DFT results

r2SCAN+rVV10 predicts that butyl(dimethylamino)dimethylsilane adsorbed on methylated amorphous SiO₂ with 2.8 Si-CH₃/nm² and 1.4 OH/nm² (model of SiOCH) (simulation cell cross-section 1.45 nm²) (remark: one patch of a glass that a learned potential made; the slab may have a lower form) has a change in the cell's dipole moment on adsorption (positive if its positive end points outward) of 0.40 e Å, a zero-point correction to the adsorption energy of 0.05 eV and a harmonic entropy of adsorption (250 °C, 1 bar) of -213 J/(mol K). r2SCAN+rVV10 gives 1-hexyne adsorbed on bare TiN(100) slab (simulation cell cross-section 1.16 nm²) a change in the cell's dipole moment on adsorption (positive if its positive end points outward) of -0.34 e Å, a change in work function on adsorption of 0.51 eV, a zero-point correction to the adsorption energy of -0.01 eV and a harmonic entropy of adsorption (250 °C, 1 bar) of -206 J/(mol K). r2SCAN+rVV10 predicts that NH3 adsorbed on a full inhibitor layer of aniline (bound by aniline → C6H6N* + ½ H2; 2.0 per nm²) on bare W(110) surface (simulation cell cross-section 1.48 nm²) (remark: the reference surface relaxed to a lower form) has a change in the cell's dipole moment on adsorption (positive if its positive end points outward) of 0.16 e Å, a change in work function on adsorption of -0.19 eV, a zero-point correction to the adsorption energy of 0.12 eV and a harmonic entropy of adsorption (250 °C, 1 bar) of -153 J/(mol K). r2SCAN+rVV10 gives HCOOH adsorbed on bare Ru(0001) surface (simulation cell cross-section 1.01 nm²) a change in the cell's dipole moment on adsorption (positive if its positive end points outward) of 0.38 e Å, a change in work function on adsorption of -0.68 eV, a zero-point correction to the adsorption energy of 0.01 eV and a harmonic entropy of adsorption (250 °C, 1 bar) of -160 J/(mol K). r2SCAN+rVV10 predicts that GeH4 adsorbed on amorphous HfO₂ surface with an OH density of 6.7 nm⁻² (simulation cell cross-section 1.19 nm²) (remark: one patch of a glass that a learned potential made) has a change in the cell's dipole moment on adsorption (positive if its positive end points outward) of 0.02 e Å, a zero-point correction to the adsorption energy of 0.03 eV and a harmonic entropy of adsorption (250 °C, 1 bar) of -110 J/(mol K). r2SCAN+rVV10 gives H2 adsorbed on a full inhibitor layer of bis(dimethylamino)dimethylsilane (bound by SiMe2(NMe2)2 + H* → SiC4H12N* + C2H7N; 2.0 per nm²) on amorphous TiO₂ surface with an OH density of 4.1 nm⁻² (simulation cell cross-section 1.46 nm²) (remark: one patch of a glass that a learned potential made) a change in the cell's dipole moment on adsorption (positive if its positive end points outward) of 0.01 e Å, a zero-point correction to the adsorption energy of 0.08 eV and a harmonic entropy of adsorption (250 °C, 1 bar) of -89 J/(mol K). r2SCAN+rVV10 predicts that Si2H6 adsorbed on 2×1-reconstructed Si(100) with both atoms of each dimer terminated by one Cl apiece (simulation cell cross-section 1.18 nm²) (remark: a lower, reacted state exists) has a change in the cell's dipole moment on adsorption (positive if its positive end points outward) of -0.03 e Å, a zero-point correction to the adsorption energy of 0.02 eV and a harmonic entropy of adsorption (250 °C, 1 bar) of -124 J/(mol K). r2SCAN+rVV10 gives acetone adsorbed on amorphous Al2O3 with 7.2 OH per nm² (1.11 nm² cell) (remark: includes a surface proton's move; one patch of a glass that a learned potential made; the slab has a lower form) a change in the cell's dipole moment on adsorption (positive if its positive end points outward) of 0.62 e Å, a zero-point correction to the adsorption energy of 0.08 eV and a harmonic entropy of adsorption (250 °C, 1 bar) of -186 J/(mol K). r2SCAN+rVV10 gives methoxo(methyl)bis(methylcyclopentadienyl)hafnium adsorbed on bare Cu(111) surface (simulation cell cross-section 1.48 nm²) a change in the cell's dipole moment on adsorption (positive if its positive end points outward) of 0.84 e Å, a change in work function on adsorption of -1.03 eV, a zero-point correction to the adsorption energy of -0.04 eV and a harmonic entropy of adsorption (250 °C, 1 bar) of -196 J/(mol K). r2SCAN+rVV10 predicts that PCl3 adsorbed on NH₂/OH/NH-terminated amorphous Si₂N₂O (1.7, 3.4 and 3.4 groups/nm², respectively) (simulation cell cross-section 1.18 nm²) (remark: one patch of a glass that a learned potential made; the slab has a lower form) has a change in the cell's dipole moment on adsorption (positive if its positive end points outward) of -0.19 e Å, a zero-point correction to the adsorption energy of 0.01 eV and a harmonic entropy of adsorption (250 °C, 1 bar) of -154 J/(mol K). r2SCAN+rVV10 predicts that H2 adsorbed on a full inhibitor layer of acetic acid (bound by AcOH → C2H3O* + O* + ½ H2; 3.9 per nm²) on bare Mo(110) surface (simulation cell cross-section 1.54 nm²) has a change in the cell's dipole moment on adsorption (positive if its positive end points outward) of 0.00 e Å, a change in work function on adsorption of 0.00 eV, a zero-point correction to the adsorption energy of 0.05 eV and a harmonic entropy of adsorption (250 °C, 1 bar) of -66 J/(mol K). r2SCAN+rVV10 gives butanethiol adsorbed on hydroxylated rutile SnO2(110), with 4.7 terminal OH and 4.7 bridging OH per nm² (simulation cell cross-section 1.29 nm²) (remark: sensitive to the slab's thickness) a change in the cell's dipole moment on adsorption (positive if its positive end points outward) of 0.07 e Å, a zero-point correction to the adsorption energy of 0.03 eV and a harmonic entropy of adsorption (250 °C, 1 bar) of -172 J/(mol K). r2SCAN+rVV10 gives methylsilane adsorbed on amorphous Si3N4 with 4.3 NH2 and 4.3 NH per nm² (1.16 nm² cell) (remark: one patch of a glass that a learned potential made; the slab has a lower form) a change in the cell's dipole moment on adsorption (positive if its positive end points outward) of -0.09 e Å, a zero-point correction to the adsorption energy of 0.04 eV and a harmonic entropy of adsorption (250 °C, 1 bar) of -143 J/(mol K). r2SCAN+rVV10 gives MoF6 adsorbed on OH-functionalized 4H-SiC(0001) with one group on each top-layer Si atom (simulation cell cross-section 0.98 nm²) (remark: an electron probably moves on adsorption; on the hexagonally stacked one of this polytype's two terraces) a change in the cell's dipole moment on adsorption (positive if its positive end points outward) of -0.29 e Å, a zero-point correction to the adsorption energy of -0.02 eV and a harmonic entropy of adsorption (250 °C, 1 bar) of -130 J/(mol K). r2SCAN+rVV10 predicts that bis(tert-butylimido)bis(dimethylamido)molybdenum adsorbed on hydroxylated m-ZrO₂(1̄11) with 4.5 bridging OH/nm² (simulation cell cross-section 1.33 nm²) (remark: includes a rearrangement of the surface) has a change in the cell's dipole moment on adsorption (positive if its positive end points outward) of 0.52 e Å, a zero-point correction to the adsorption energy of 0.18 eV and a harmonic entropy of adsorption (250 °C, 1 bar) of -319 J/(mol K). r2SCAN+rVV10 gives PCl3 adsorbed on bare (100)-oriented Si₀.₅Ge₀.₅ surface reconstructed into a p(2×2) pattern of tilted dimers (simulation cell cross-section 1.22 nm²) (remark: one random arrangement of the alloy) a change in the cell's dipole moment on adsorption (positive if its positive end points outward) of 0.31 e Å, a zero-point correction to the adsorption energy of 0.04 eV and a harmonic entropy of adsorption (250 °C, 1 bar) of -169 J/(mol K).